We ran DFT-LDA on a neutral vacancy on the As sublattice (V_As) (next to 2 Ga and 2 In) in ordered In₀.₄Ga₀.₂Al₀.₄As in I4̄m2, #119 (supercell of 50 atoms) (remark: doubtful) and found that its net μ_spin per cell is 0.237 μ_B and its largest single-site spin moment (m_max) is 0.049 μ_B. When a PtCaP(112̄0) slab in P6₃/mmc, #194 (4.0 Å thin film) is calculated with rev-vdW-DF2, the work function is 3.98 eV. We ran r2SCAN+rVV10 on a Se-on-S substitution (Se_S) (site 8 of 8) in ordered Hf₀.₂₅Zr₀.₅Ti₀.₂₅S₂ in P1, #1 (1-in-16 replacement) and found that its calculated maximum gap around the Fermi energy is 0.679 eV and its calculated E_LUMO − E_HOMO is 0.679 eV. We ran r2SCAN meta-GGA on Al₅CoY in P4/mmm, #123 and found that its a-axis lattice constant is 4.180 Å and its unit-cell parameter c is 6.836 Å. We ran vdW-DF-C09 on CuCr₃TiTe₈ in R3m, #160 and found that its mean density of states in a window of roughly ±0.4 eV centred on E_F is 0.431 states/eV per atom, its spin polarisation in the vicinity of the Fermi level is 37.33 % and its largest single-site spin moment (m_max) is 2.901 μ_B. We ran DD-PBE0 on a B-on-Si substitution (B_Si) in Zn₃Si₃WO₁₂ in R3, #146 (1-in-6 replacement) and found that its calculated maximum gap around the Fermi energy is 5.099 eV, its calculated E_LUMO − E_HOMO is 5.099 eV, its net μ_spin per cell is 1 μ_B and its largest single-site spin moment (m_max) is 0.609 μ_B. When a neutral vacancy on the Ba sublattice (V_Ba) in SnGa₃Au₄Ba₂ in P4̄m2, #115 (pure-element reservoirs, 30-atom supercell) is calculated with SOGGA11 (remark: doubtful: it includes the strain energy of another functional's geometry), the defect formation enthalpy ΔH_f is 3.31 eV. We ran DFT (PBEsol) on a (001) film of InTi₃ (approximately 10 Å in thickness, {10-10}-oriented in the parent hexagonal frame, thallium in place of the outermost indium) and found that its work function is 4.07 eV. When AlTi₄N₃ MAX phase is calculated with PBEsol+DMFT, the largest paramagnetic-state d-shell local moment at long times is 0.089 μ_B and the largest instantaneous d-electron local moment is 1.536 μ_B. We ran DFT (PBEsol) on a neutral vacancy on the O sublattice (V_O) (next to 1 Ru) in GaRuSr₄O₈ in Cmmm, #65 (supercell of 28 atoms) (remark: not the ground state) and found that its displacement d_max of the most displaced host atom is 0.142 Å. We ran HSE06+D3(BJ) on a sheet of Sn3Pt2S10 in C2/m (1 layer) and found that its calculated smallest direct gap is 2.595 eV and its orientationally averaged effective hole mass (harmonic average) is 0.574 m₀. When the (11-20) surface of PtPdNi2 in R-3m (5.3 Å film) is calculated with HSE06 hybrid DFT, the calculated band gap is 0.00 eV. We ran HISS on a sheet of VTi₂Se₆ in C2/m, #12 (layer number N = 1) and found that its largest single-site spin moment (m_max) is 1.839 μ_B. When an Y-on-La substitution (Y_La) in AlZnLa in P4/nmm, #129 (25% Y doping) is calculated with r2SCAN+SOC, the mean density of states in a window of roughly ±0.4 eV centred on E_F is 0.736 states/eV per atom. When a neutral O vacancy (site 5 of 8) in Ti3SiO8 in Cm (36-atom cell, from the pure elements) is calculated with DFT (PBEsol), the defect formation enthalpy ΔH_f is 5.31 eV. When Sn₃GeSi₂ in Cm, #8 is calculated with PET-OMat-S (machine-learned potential), the formation enthalpy is 0.12 eV per atom. When a neutral vacancy on the Ga sublattice (V_Ga) (site 1 of 3) in Ga₇P₆As in R3, #146 (pure-element reservoirs, 28-atom supercell) is calculated with DFT (PBEsol) (remark: doubtful), the defect formation enthalpy ΔH_f is 4.35 eV. When an In-on-Ge substitution (In_Ge) in TaTi₂Ge in P4/mmm, #123 (1-in-8 replacement) is calculated with HSE06 hybrid DFT, the ΔE_sub is 1.40 eV. We ran vdW-DF-cx on a ZrNa₂Se₃(010) slab in C2/m, #12 (6.0 Å thin film) and found that its VBM depth below vacuum is 5.31 eV. We ran r2SCAN meta-GGA on WTe₃O₁₂ in R3̄, #148 and found that its orientationally averaged effective hole mass (harmonic average) is 3.761 m₀, its median optical transition energy is 6.563 eV and its mixing energy relative to TeO₃ and WO₃ in the R3̄c structure is 1.049 meV/atom. When a sheet of SnTiSe₄ in C2/m, #12 (layer number N = 1) is calculated with r2SCAN+D3(BJ), the mean density of states in a window of roughly ±0.2 eV centred on E_F is 0.201 states/eV per atom. When a Bi-on-Te substitution (Bi_Te) (site 2 of 2) in ordered CdS₀.₂₅Te₀.₇₅ in Amm2, #38 (1-in-12 replacement) is calculated with r2SCAN meta-GGA, the ΔE_sub is 2.21 eV. When InAgMg₂Se₄ in I4̄2m, #121 is calculated with N12, the average volume per atom is 26.6 Å^3/atom. When an InPd₂(110) slab in C2/m, #12 (14.7 Å thin film) is calculated with BEEF-vdW (remark: doubtful: it includes the strain energy of another functional's geometry), the specific surface energy is 1.24 J m⁻².